zinc-blende InP, Ta substitutional on In (Ta<sub>In</sub>), spin magnetic moments of 1 and 2 μB in charge states +1 and 0, respectively by DFT-HSE06 (remark: such energies were too low in their lab check) -> vertical emission energy if radiative (electron capture at charge +1) 0.29 eV, vertical photoionization energy (electron release from charge 0) 0.53 eV, vertical emission energy if radiative (hole capture at charge 0) 0.82 eV, vertical photoionization energy (hole release from charge +1) 1.06 eV
α-quartz SiO2 (P3221), As on Si's site next to C on O's site, net spin 0 μB at charge +1 and 1 μB at charge 0 by DFT-HSE06 (remark: it has rearranged away from the named sites; the same atoms are lower as another defect; such energies were too low in their lab check) -> vertical emission energy if radiative (electron capture at charge +1) 3.37 eV, vertical photoionization energy (electron release from charge 0) 6.22 eV, vertical emission energy if radiative (hole capture at charge 0) 1.60 eV, vertical photoionization energy (hole release from charge +1) 4.46 eV
monoclinic HfO2 (P21/c), Ti on Hf's site next to interstitial N, net spin 1 μB at charge 0 and 0 μB at charge -1 by DD-r2SCAN (remark: one charge is never the lowest (negative U); such values missed their lab check) -> vertical emission energy if radiative (electron capture at charge 0) 1.96 eV, vertical photoionization energy (electron release from charge -1) 5.09 eV
monoclinic ZrO<sub>2</sub> (P2<sub>1</sub>/c), As substitutional on O (As<sub>O</sub>), O sublattice position coordinated by 3 Zr atoms, mean separation 2.09 Å, total spin magnetization 1 μB (charge state +2), 0 μB (charge state +1) by DD-r2SCAN (remark: it has rearranged away from the named sites; one charge is never the lowest (negative U); such values missed their lab check) -> vertical emission energy if radiative (electron capture at charge +2) 1.96 eV, vertical photoionization energy (electron release from charge +1) 3.98 eV